{"compound": "(001)-oriented rutile TiO2 surface", "system": "film thickness 5.9 Å", "lab value": "TiO2 (rutile, P42/mnm): mean surface energy = 2.2 J/m² (calorimetry)", "method": "SevenNet-l3i5 (machine-learned potential)", "surface energy [J/m²]": 0.90}
{"compound": "(11-20)-oriented rhombohedral ScAlO3 surface", "space_group": "R3m", "system": "film thickness 8.0 Å", "method": "rigid-ion Morse (force field)", "surface energy [J/m²]": 1.88}